Computed values

Compound, Symmetry, Theory, Result
WInO4, No. 14, DFT (r2SCAN), lattice constant a 5.715 Å; lattice constant b 4.758 Å; lattice constant c 5.695 Å; density 8.318 g/cm³; mean distance to the nearest neighbour 1.971 Å; β of the conventional cell 110.8 °
Ac2S2Te, P-3m1, r²SCAN+D4, volume 33.2 Å³/atom